SevenNet-l3i5 (machine-learned potential) gives Ir3Ni2Pt (P3m1, no. 156) a shear modulus (Hill average) of 87.68 GPa, a Young's modulus (Hill average) of 236.6 GPa, an elastic constant C11 of 413.5 GPa, an elastic constant C12 of 240.9 GPa, an elastic constant C13 of 168.2 GPa and an elastic constant C33 of 387.8 GPa.
r2SCAN gives ZrPt2In (P42/mmc) a density of 13.41 g/cm³, a mean distance to the nearest neighbour of 2.842 Å, a lattice constant a of 6.682 Å and a lattice constant c of 6.614 Å.
PET-OMat-S (machine-learned potential) predicts that InNScY2 (P4/mmm, no. 123) (remark: without LO-TO splitting) has a highest zone-center phonon frequency of 422 cm-1.
HSE06 predicts that S5Se2TeZn8 (P3m1, no. 156) has a volume of 21.8 Å³/atom.